With r2SCAN, we obtain for D022 hafnium trialuminide a mean atomic volume of 17.0 Å^3/atom.
With PBEsol, we obtain for Os2AlSi (Fm-3m) a net magnetic moment μ of 0.00 Bohr magnetons per atom.
With strained cells' stresses (r2SCAN), we obtain for Be2GeO4 (I-42d) (temperature: 900, bands: hse06, carriers: electrons, doping: 19) a longitudinal elastic stiffness given to AMSET of 329 GPa.
With PBEsol, we obtain for Ge1 Ni2 Si1 Sr1 (I4mm, #107) an electrical resistivity at 300 K of 26.0 μΩ·cm.